r2SCAN+U shifted to the HSE06 gap gives MnSeO4 (Pnma) a photon energy at which the direct absorption coefficient reaches 1 μm⁻¹ of 4.28 eV, a calculated onset–gap separation (E_onset − E_gap) of 0.61 eV, a photon energy at which the direct absorption coefficient reaches 10 μm⁻¹ of 4.97 eV, an α_dir(589 nm) of 0.00 per μm and a theoretical maximum power conversion efficiency of a 0.5 μm thick solar cell from direct absorption of 0.0 %.
r2SCAN+rVV10 shifted to the HSE06 gap gives HoTl3I6 (C2) (remark: 4f levels left out) a photon energy at which the direct absorption coefficient reaches 1 μm⁻¹ of 3.76 eV, a calculated onset–gap separation (E_onset − E_gap) of 0.51 eV, a photon energy at which the direct absorption coefficient reaches 10 μm⁻¹ of 3.88 eV, an α_dir(589 nm) of 0.00 per μm and a theoretical maximum power conversion efficiency of a 0.5 μm thick solar cell from direct absorption of 0.6 %.